{"compound": "β-trisilicon tetranitride", "system": "complex formed by an interstitial hydrogen atom and carbon at the silicon position, charge 0, spin 1/2, about Cs symmetry, nucleus: N with 1 C at 1.47 Å and 2 Si at 1.77 to 1.80 Å, 1.47 Å from the atom with the most spin, mean of 2 alike", "method": "DFT-HSE06", "remark": "this charge is never the stable one; the sign means little, as η is near 1", "e²Qq/h (¹⁴N) [MHz]": -3.60, "nuclear quadrupole coupling asymmetry η": 0.97}